scheelite-type scandium vanadate, (001) in-plane biaxial strain of +1.5% by DFT (PBEsol) → static permittivity 26
trigonal ZrPt2O6 (P-31m, No. 162) by DFT (PBEsol) → static permittivity 18
ZnScGaS3Te (P1) by DFT (r2SCAN) → static permittivity 10
monoclinic BeZn3Se4 (Pm, No. 6), (010)-plane biaxial strain: +2.4%, cell clamped out of plane by DFT (PBEsol) → static permittivity 10
Cs2Li4Br5Cl (I-42m), +3.6% shear strain between [100] and [001] by DFT (r2SCAN) → static permittivity 6
FrAgCu2Se2 (C2/m), -2% biaxial strain in the (010) plane by r2SCAN+D3(BJ) → static permittivity 7
orthorhombic Ca4NAsTe (Cmcm, No. 63) by DFT (PBEsol) (remark: doubtful) → static permittivity 28
monoclinic NaAuC2 (C2/m, No. 12) by DFT (PBEsol) (remark: doubtful) → static permittivity 8